CaIrZnSn [C2/m] | DFT-r2SCAN | calculated band gap 0.00 eV
Zn2Mg2RbP3 [#166] | DFT-HSE06 | calculated band gap 0.91 eV